wurtzite AlN [P63mc], Ga on Al's site next to interstitial N, charge +1, spin 1, about Cs symmetry, nucleus: Al with 4 N at 1.86 to 1.90 Å, 5.28 Å from the atom with the most spin, mean of 2 alike
functional: r²SCAN on HSE06 geometries
e²qQ/h of ²⁷Al: -2.61 MHz
atomic spin population (Voronoi partitioning): 0.004 electrons